Simulation summary

monoclinic VW2Ta5C8 (No. 8), neutral missing tantalum atom (site 1 of 5), 48-atom host supercell; LDA; DOS within ~0.4 eV of EF 0.351 states/eV per atom
Li2RhGa (F-43m); optB88-vdW; DOS within ~0.4 eV of EF 0.315 states/eV per atom
monoclinic Pb2Pd4YMg (No. 12); r2SCAN; DOS within ~0.4 eV of EF 0.408 states/eV per atom
orthorhombic In4PtIrSc2 (No. 38), neutral iridium-on-indium antisite (12-fold site), 24-atom host supercell; SCAN+rVV10; DOS within ~0.4 eV of EF 0.462 states/eV per atom